DFT results

[vdW-DF-cx] Nb4CN2 (I4/mmm, No. 139): average DOS within approximately ±0.2 eV of the Fermi level = 0.473 states/eV per atom
[revPBE] Ba2ZrSnO6 (P4/mmm): softest optical mode frequency at q = 0 (negative if unstable) = 83.03 1/cm
[LDA] Pb3CGe2 (P3m1, No. 156): bulk elastic modulus = 57 GPa
[PET-MAD-S 1.6 (machine-learned potential)] 413 MAX phase AlTi4N3, -2% equibiaxial strain in (0001) (remark: without LO-TO splitting): highest phonon wavenumber at q = 0 (without LO–TO splitting) = 616 1/cm; vs observed: unstrained AlTi4N3 (P63/mmc): highest zone-centre phonon = 596 cm⁻¹ (highest Raman-active mode, E1g, Raman spectroscopy)
[r2SCAN] ZnCdMgO3 (Cm, No. 8): shortest Mg–neighbor distance in the first coordination shell = 1.942 Å, maximum distance from Mg to its first-shell neighbors = 2.020 Å
[WC] Ga3ScO6 (Cm, No. 8) (remark: doubtful: it includes the strain energy of another functional's geometry): heat of formation = -2.26 eV/atom
[rev-vdW-DF2] InB2N3 (P-6m2, No. 187): heat of formation = 0.97 eV/atom
[SevenNet-l3i5 (machine-learned potential)] WNbC (P3m1, No. 156): V/N = 13.7 Å³ per atom